Calculations on Zn7Se4S2Te [Cm, no. 8] (+3.6% shear deformation between [001] and [010]) with HSE12s yield a calculated direct gap E_g,dir of 1.966 eV.

Calculations on TaW3Mo4 [Pmmm, no. 47] (in the unit cell of TaV3Mo4) with HSE06 (remark: doubtful) yield a density of states within about 0.2 eV of the Fermi energy of 0.436 states/eV per atom.